(1 0 0)-oriented monoclinic Mg$_{3}$PdO$_{2}$(BO$_{3}$)$_{2}$ surface (C2/m, #12), outermost layer O, subsurface Mg, O and B by r2SCAN meta-GGA -> E$_{surf}$ 0.7 J/m2
(1 0 0)-oriented orthorhombic Sr$_{3}$In$_{5}$ surface (Cmcm, #63), outermost layer Sr$_{3}$In$_{5}$, subsurface Sr$_{3}$In$_{5}$ by r2SCAN meta-GGA -> E$_{surf}$ 0.7 J/m2